Computed values

| compound | symmetry | system | functional | remark | result |
|---|---|---|---|---|---|
| Cl* + Si3H8* → HCl* + SiH3SiH2SiH2* on Si-terminated Mo3Si(110) | - | - | optB88-vdW//rev-vdW-DF2 | the same calculation in rev-vdW-DF2 missed its lab check | transition-state energy relative to the separately adsorbed reactants 1.22 eV |
| gaseous C2F5I | - | name: pentafluoroiodoethane | ωB97M-V without VV10//ωB97X-D3(BJ) | not checked against measurements | mean static electronic polarizability volume α′ 9.48 Å³ |
| gas-phase reaction Al(N(CH3)2)2Cl → AlH(N(CH3)2)Cl + CH3NCH2 | - | - | optB88-vdW//PBE0-D3(BJ) | the same calculation in ωB97M-V missed its lab check on main-group barriers | activation enthalpy at 298 K (one step) 154.6 kJ mol⁻¹ |
| beta-Si3N4 | #176 | Si_N center, charge +2, spin 1/2, on the N site with 3 Si at a mean 1.73 Å, about C1 symmetry, nucleus: N with 3 Si at 1.68 to 1.75 Å, 3.03 Å from the atom with the most spin | r2SCAN on HSE06 geometries | in a test radical the isotropic part was over 25% off the all-electron value | ¹⁴N isotropic hyperfine coupling constant 19.1 MHz; nitrogen-14 anisotropic hyperfine parameter (A∥ − a)/2 5.24 MHz |
| TiBr3* dissociation into TiBr2* and Br* on the Si-terminated C49-TiSi2(021) surface (a < c < b) | - | - | optB88-vdW//rev-vdW-DF2 | this method puts whole depositions too far uphill; the surface itself rearranges | reaction energy for separately adsorbed reactants and products -0.06 eV |
| CF2ClBr → CFClBr + F (gas phase) | - | - | PBE0-D3(BJ)//ωB97X-D3(BJ) | not checked against measurements | BDE(0 K) 4.71 eV |
| rutile GeO2 | - | Cl_O center | DD-RSH-CAM | - | distance between Cl and its nearest neighbor Ge in the +1 charge state 2.18 Å; displacement of Cl from the lattice site in charge state +1 0.09 Å |
| baddeleyite (ZrO2) | - | V_Zr center, charge -1, spin 1/2, about C1 symmetry, nucleus: Zr with 7 O at 2.06 to 2.28 Å, 5.8 Å from the atom with the most spin | HSE06 hybrid DFT | the state is in doubt; the isotropic part lacks core polarization | b(⁹¹Zr) (axial hf coupling, A∥ = a + 2b) -0.11 MHz |